DFT results

Formula, Space group, System, Theory, Remark, Result
cubic Ta₁₅Ti, Pm3̄m, -, MS-B86bl, -, density of states within about 0.4 eV of the Fermi energy 1.368 states/eV per atom
trigonal PtRbO₆I, P3̄1m, -, LAK, -, density of states within about 0.4 eV of the Fermi energy 0.431 states/eV per atom
monoclinic PtSn₂TaS₈, P2/m, "biaxial ε∥ = -0.5%, (001) plane", SCAN+rVV10, "doubtful: the average over energy may be far from the value at the Fermi level itself, and can even change the other way", density of states within about 0.4 eV of the Fermi energy 0.236 states/eV per atom
tetragonal NbHfPbSrO₆, P4/nmm, fixed BaPbHfNbO₆ cell, PBEsol, -, density of states within about 0.4 eV of the Fermi energy 0.356 states/eV per atom
monoclinic Au₄Y₄SiGe₃, Cm, "+2.4% equibiaxial strain in (010), other strain components zero", HSE06, -, density of states within about 0.4 eV of the Fermi energy 0.321 states/eV per atom; elastic strain energy 15.36 meV/atom; mean in-plane stress σ∥ (positive = tensile) 4.662 GPa
orthorhombic NiNbGe, Pnma, "biaxial ε∥ = +2%, (001) plane", r2SCAN, -, density of states within about 0.4 eV of the Fermi energy 0.584 states/eV per atom; elastic strain energy 11.23 meV/atom; mean in-plane stress σ∥ (positive = tensile) 6.304 GPa
C4H12AgN2O6, C2/c, -, AM05+SOC, -, density of states within about 0.4 eV of the Fermi energy 0.109 states/eV per atom
Fe2Co4AlGe, P4/nmm, -, PBEsol, -, density of states within about 0.4 eV of the Fermi energy 0.841 states/eV per atom; spin polarization P close to the Fermi level -53.38 %; maximum site-projected spin moment 2.784 μ_B
orthorhombic Au₂PdNi₃Ta₂, C222, -, HISS, -, density of states within about 0.4 eV of the Fermi energy 0.548 states/eV per atom
cubic Cu₃SrO₄, Pm3̄n, -, BEEF-vdW, -, density of states within about 0.4 eV of the Fermi energy 0.424 states/eV per atom
MnIr4CuGe2, P4/mmm, -, PBEsol, not the ground state, density of states within about 0.4 eV of the Fermi energy 0.452 states/eV per atom; maximum site-projected spin moment 3.512 μ_B
trigonal Sn₂As₂Te₅, P3m1, "P3m1 configuration, 21% heteroatomic pairs", LDA, -, density of states within about 0.4 eV of the Fermi energy 0.197 states/eV per atom